DFT results

At the LAK on r2SCAN geometries level, an O atom (bonded to 1 In and 2 Zn; 2.76 Å from the defect) at an O vacancy holding one H (charge +1; as H on metal; the missing O was bonded to 1 Ga and 3 Zn; nearest metals Ga at 1.7 Å, Zn at 2.0 Å, Zn at 2.3 Å, Zn at 2.6 Å and Ga at 3.8 Å) in underdense amorphous InGaZnO4 of density 4.75 g/cm³ (remark: such values missed their lab check; a learned potential made the glass) shows a C_Q(¹⁷O) of 5.27 MHz.